Simulation summary

crystal  case  theory  remark  result
bare Cu(111)  Sn atom (bonded to 4 O, and to Cu of the surface) of intact adsorbed Sn(OMe)4, coverage 1.14 per nm²  r2SCAN ΔSCF on r2SCAN+rVV10 geometries  its lab check passed, but had no case like this; partly dissociated, with a bond stretched by over 18%; its calibration, in a metal, may not carry over  binding energy of the Sn 3d5/2 photoemission line (zero at the Fermi level, calibrated using one measured line) 485.48 eV
hydroxylated wurtzite ZnO(0001), with 5.6 bridging OH per nm²  Sn atom (in C5H15N2Sn; bonded to 2 N and C, and to 2 O of the surface) of the adsorbed product of the step O-H* + SnMe(NMe2)3 → O-SnMe(NMe2)2* + HNMe2, coverage 0.92 per nm²  PBEsol ΔSCF on r2SCAN+rVV10 geometries  its lab check passed, but had no case like this; the slab has an unscreened polarization field; the slab's own field lowers the top's lines by roughly 0.2 eV against the substrate's; its calibration, in a metal, may not carry over; the product may have lower forms  E$_{B}$(Sn 3d5/2) (adsorbate-free surface E$_{vac}$ = 0, calibrated to one experimental line) 488.99 eV